Calculations on Li2MgSnSe4 (space group I-4) with r²SCAN yield a conduction-band effective mass of 0.35 m_e.

With rVV10, we obtain for C16H16N2Se4 (space group P-1, no. 2) a conduction-band effective mass of 2.09 m_e.

With vdW-DF-C09, we obtain for FeNb2S6 (space group Cm, no. 8) (remark: doubtful) a conduction-band effective mass of 0.53 m_e.

Calculations on CdZn3Se3Te (space group R3m, no. 160) with r²SCAN yield a conduction-band effective mass of 0.11 m_e.

With PBEsol, we obtain for HfSi2O6 (space group C222, no. 21) (P = 5 GPa) a conduction-band effective mass of 0.56 m_e.

With HSE06, we obtain for AgNaIn2Te4 (space group I-42m, no. 121) a conduction-band effective mass of 0.12 m_e.

Calculations on hexagonal diamond silicon (space group P63/mmc, no. 194) (sheared by +2.25% between the [0001] and [1-100] axes) with PBEsol (remark: doubtful: the gap is so narrow that the bands may be inverted) yield a conduction-band effective mass of 0.27 m_e. Measurements on unstrained Si (phase not stated) find an electron mass of 0.19 m_e (lowest value of the anisotropic mass).

With r²SCAN, we obtain for In2GaBNP3 (space group P1, no. 1) (biaxial ε_∥ = +2%, (010) plane) a conduction-band effective mass of 0.13 m_e.